formation of solid tungsten from WCl<sub>5</sub>(g) and 5/4 Si<sub>2</sub>H<sub>6</sub>(g) with release of 5/2 SiCl<sub>2</sub>(g) and 15/4 H<sub>2</sub>(g)
functional: ωB97M-V with measured sublimation enthalpies
remark: this method missed its lab check
reaction enthalpy at 298 K: -0.87 eV

reaction MoO2Br2(g) + 9 SiH2I2(g) → MoSi2(s) + 2 SiI3OH(g) + 4 SiHI3(g) + SiBr2(g) + 6 H2(g)
functional: CCSD(T) with measured sublimation enthalpies and rev-vdW-DF2's formation energy of the solid
reaction enthalpy at 298 K: -4.27 eV

reaction WOF4(g) + 5/2 Si2H6(g) → WSi2(s) + 2 SiF2(g) + SiO(g) + 15/2 H2(g)
functional: CCSD(T) with measured sublimation enthalpies and rev-vdW-DF2's formation energy of the solid
reaction enthalpy at 298 K: -1.38 eV

reaction Pt(CH3)2(cod)(g) + 10 N2H4(g) → Pt(s) + 10 HCN(g) + 9 H2(g) + 10 NH3(g), cod: 1,5-cyclooctadiene
functional: ωB97M(2) with measured sublimation enthalpies
remark: the same calculation in ωB97M-V missed its lab check
reaction enthalpy at 298 K: -1.82 eV

reaction Ru(acac)2(CO)2(g) + 25/3 O3(g) → Ru(s) + 12 CO2(g) + 7 H2O(g), acac: acetylacetonate
functional: ωB97M(2) with measured sublimation enthalpies
remark: the same calculation in ωB97M-V missed its lab check
reaction enthalpy at 298 K: -69.23 eV

reaction Ti(CH3)2Cp2(g) + 1/2 Si2Cl6(g) + 11/2 H2(g) → TiSi(s) + 6 C2H4(g) + 3 HCl(g)
functional: ωB97M(2) with measured sublimation enthalpies and rev-vdW-DF2's formation energy of the solid
remark: the same calculation in ωB97M-V missed its lab check
reaction enthalpy at 298 K: 3.29 eV

reaction TiF<sub>4</sub>(gas) + 4 SiH<sub>3</sub>CH<sub>3</sub>(gas) ⟶ TiSi<sub>2</sub>(solid) + 2 SiF<sub>2</sub>(gas) + 4 H<sub>2</sub>(gas) + 4 CH<sub>4</sub>(gas)
functional: CCSD(T) with measured sublimation enthalpies and rev-vdW-DF2's formation energy of the solid
reaction enthalpy at 298 K: -0.13 eV

nickel film growth reaction Ni(CH<sub>2</sub>CHCH<sub>2</sub>)<sub>2</sub>(g) + 3 N<sub>2</sub>H<sub>4</sub>(g) → Ni(s) + 6 HCN(g) + 8 H<sub>2</sub>(g)
functional: CCSD(T) with measured sublimation enthalpies
reaction enthalpy at 298 K: 3.35 eV

reaction 1/2 [ScBr3]2(g) + 5/2 SiH3N(CH3)2(g) → ScSi(s) + 5/2 CH3NCH2(g) + 3/2 SiBr2(g) + 5 H2(g)
functional: ωB97M-V with measured sublimation enthalpies and rev-vdW-DF2's formation energy of the solid
remark: this method missed its lab check
reaction enthalpy at 298 K: 6.59 eV

reaction Ni(iPr-amd)2(g) + 1/2 [Al(N(CH3)2)3]2(g) → NiAl(s) + 2 CH3CH(CH3)NC(CH3)NC(CH3)CH3(g) + 3/2 HN(CH3)2(g) + 3/2 CH3NCH2(g) + H2(g), iPr-amd: N,N'-diisopropylacetamidinate
functional: ωB97M(2) with measured sublimation enthalpies and rev-vdW-DF2's formation energy of the solid
remark: the same calculation in ωB97M-V missed its lab check
reaction enthalpy at 298 K: 3.22 eV

reaction 5 MoCl4(g) + 29/3 SiH3CH3(g) → Mo5Si3(s) + 20/3 SiCl3CH3(g) + 13 H2(g) + 3 CH4(g)
functional: CCSD(T) with measured sublimation enthalpies and rev-vdW-DF2's formation energy of the solid
reaction enthalpy at 298 K: -25.12 eV

reaction Cu(acac)2(g) + Zn(C2H5)2(g) → Cu(s) + Zn(g) + Hacac(g) + CH3C(CH2)OH(g) + CH2CO(g) + 2 C2H4(g), Hacac: acetylacetone (enol), acac: acetylacetonate
functional: ωB97M-V with measured sublimation enthalpies
remark: this method missed its lab check
reaction enthalpy at 298 K: 2.86 eV

molybdenum film growth reaction Mo(C<sub>6</sub>H<sub>6</sub>)<sub>2</sub>(g) + 8 O<sub>3</sub>(g) → Mo(s) + 12 CO<sub>2</sub>(g) + 6 H<sub>2</sub>(g)
functional: ωB97M-V with measured sublimation enthalpies
remark: this method missed its lab check
reaction enthalpy at 298 K: -66.60 eV

reaction 5/2 AlH3(N(CH3)3)(g) + 1/4 [CuCl]4(g) → CuAl2(s) + 1/2 AlHCl2(g) + 5/2 N(CH3)3(g) + 7/2 H2(g)
functional: ωB97M(2) with measured sublimation enthalpies and rev-vdW-DF2's formation energy of the solid
remark: the same calculation in ωB97M-V missed its lab check
reaction enthalpy at 298 K: -0.73 eV

reaction Cu(hfac)2(g) + Al(CH3CH(CH2)CH3)3(g) → CuAl(s) + 2 Hhfac(g) + 1/2 CH3CH(CH3)CH3(g) + 5/2 CH3C(CH2)CH3(g), Hhfac: hexafluoroacetylacetone (enol), hfac: hexafluoroacetylacetonate
functional: ωB97M(2) with measured sublimation enthalpies and rev-vdW-DF2's formation energy of the solid
remark: the same calculation in ωB97M-V missed its lab check
reaction enthalpy at 298 K: 0.21 eV

the reaction Ir(hfac)(CO)2(g) + (CH3)2NNH2(g) → Ir(s) + 2 CF3CHO(g) + CH3NCH2(g) + HCN(g) + 2 CO(g) + 1/2 H2(g), hfac: hexafluoroacetylacetonate
functional: CCSD(T) with measured sublimation enthalpies
reaction enthalpy at 298 K: 2.63 eV

reaction 2 Ni(iPr-dad)2(g) + 6 Al(CH3)3(g) → Ni2Al3(s) + 3 AlH(CH3)2(g) + 12 CH3CCH(g) + 8 HCN(g) + 41/2 H2(g), iPr-dad: 1,4-diisopropyl-1,4-diazabutadiene
functional: ωB97M(2) with measured sublimation enthalpies and rev-vdW-DF2's formation energy of the solid
remark: the same calculation in ωB97M-V missed its lab check
reaction enthalpy at 298 K: 35.98 eV

the reaction CoH(PF3)4(g) + (CH3)3CNH2(g) → Co(s) + 4 PF3(g) + 1/4 C2H4(g) + HCN(g) + 5/2 CH4(g)
functional: ωB97M(2) with measured sublimation enthalpies
remark: the same calculation in ωB97M-V missed its lab check
reaction enthalpy at 298 K: 4.93 eV

reaction Co(CO)3(NO)(g) + 2 SiH4(g) → CoSi2(s) + 3 CO(g) + 3 H2(g) + 1/2 N2(g) + H2O(g)
functional: ωB97M(2) with measured sublimation enthalpies and rev-vdW-DF2's formation energy of the solid
remark: the same calculation in ωB97M-V missed its lab check
reaction enthalpy at 298 K: -0.93 eV

reaction Ni(CH2CHCH2)Cp(g) + 13 AlH(CH3)2(g) → NiAl3(s) + Al(CH2CHCH2)(CH3)2(g) + AlCp(g) + 8 Al(CH3)3(g) + 13/2 H2(g)
functional: ωB97M(2) with measured sublimation enthalpies and rev-vdW-DF2's formation energy of the solid
remark: the same calculation in ωB97M-V missed its lab check
reaction enthalpy at 298 K: -5.56 eV